DFT results

According to DFT (r2SCAN), Mn (space group Cmcm, orthorhombic) has an absorptive part of the interband relative permittivity at 0.5 eV of 29, an absorptive part of the interband relative permittivity at 0.75 eV of 42, an absorptive part of the interband relative permittivity at 1 eV of 27, an absorptive part of the interband relative permittivity at 1.25 eV of 16, an absorptive part of the interband relative permittivity at 1.5 eV of 12 and an absorptive part of the interband relative permittivity at 2 eV of 11. According to DFT (r2SCAN), MgPd5S (space group P4/mmm, tetragonal) has an absorptive part of the interband relative permittivity at 3 eV of 12 and an absorptive part of the interband relative permittivity at 5 eV of 5.4. At the DFT (r2SCAN) level, Ni8GaAs2 (space group Immm, orthorhombic) shows an absorptive part of the interband relative permittivity at 0.5 eV of 83, an absorptive part of the interband relative permittivity at 0.75 eV of 68, an absorptive part of the interband relative permittivity at 1 eV of 53, an absorptive part of the interband relative permittivity at 1.25 eV of 35, an absorptive part of the interband relative permittivity at 1.5 eV of 27 and an absorptive part of the interband relative permittivity at 2 eV of 16. At the DFT (r2SCAN) level, Sc3Zr3NiTe2 (space group P-62m) shows an absorptive part of the interband relative permittivity at 0.5 eV of 55, an absorptive part of the interband relative permittivity at 0.75 eV of 34, an absorptive part of the interband relative permittivity at 1 eV of 31, an absorptive part of the interband relative permittivity at 1.25 eV of 28, an absorptive part of the interband relative permittivity at 1.5 eV of 19 and an absorptive part of the interband relative permittivity at 2 eV of 15. At the DFT (r2SCAN) level, Nb7Ru (space group I4/mmm, tetragonal) shows an absorptive part of the interband relative permittivity at 3 eV of 19 and an absorptive part of the interband relative permittivity at 5 eV of 17. At the DFT (r2SCAN) level, Sc2RuAg3 (space group P4/mmm, tetragonal) shows an absorptive part of the interband relative permittivity at 3 eV of 11 and an absorptive part of the interband relative permittivity at 5 eV of 7.5. According to DFT (r2SCAN), LaPtCu (space group P6_3/mmc, hexagonal) has an absorptive part of the interband relative permittivity at 0.5 eV of 42, an absorptive part of the interband relative permittivity at 0.75 eV of 41, an absorptive part of the interband relative permittivity at 1 eV of 38, an absorptive part of the interband relative permittivity at 1.25 eV of 24, an absorptive part of the interband relative permittivity at 1.5 eV of 13 and an absorptive part of the interband relative permittivity at 2 eV of 17. At the DFT (r2SCAN) level, YbAl2Si2O8 (space group P-3c1) shows an absorptive part of the interband relative permittivity at 0.5 eV of 0.05, an absorptive part of the interband relative permittivity at 0.75 eV of 0.03, an absorptive part of the interband relative permittivity at 1 eV of 0.02, an absorptive part of the interband relative permittivity at 1.25 eV of 0.02, an absorptive part of the interband relative permittivity at 1.5 eV of 0.02 and an absorptive part of the interband relative permittivity at 2 eV of 0.05. According to DFT (r2SCAN), Zr4CoBi (space group P21/m) has an absorptive part of the interband relative permittivity at 3 eV of 17 and an absorptive part of the interband relative permittivity at 5 eV of 12. According to DFT (r2SCAN), Sr2Rh2Ga (space group C2/c, monoclinic) has an absorptive part of the interband relative permittivity at 0.5 eV of 44, an absorptive part of the interband relative permittivity at 0.75 eV of 35, an absorptive part of the interband relative permittivity at 1 eV of 21, an absorptive part of the interband relative permittivity at 1.25 eV of 19, an absorptive part of the interband relative permittivity at 1.5 eV of 18 and an absorptive part of the interband relative permittivity at 2 eV of 18. According to DFT (r2SCAN), Hf2ZrN (space group Pnna) has an absorptive part of the interband relative permittivity at 3 eV of 11 and an absorptive part of the interband relative permittivity at 5 eV of 7.8. According to DFT (r2SCAN), MnNiRhSn (space group F-43m) has an absorptive part of the interband relative permittivity at 0.5 eV of 14, an absorptive part of the interband relative permittivity at 0.75 eV of 8.6, an absorptive part of the interband relative permittivity at 1 eV of 6.4, an absorptive part of the interband relative permittivity at 1.25 eV of 7.0, an absorptive part of the interband relative permittivity at 1.5 eV of 8.6 and an absorptive part of the interband relative permittivity at 2 eV of 12.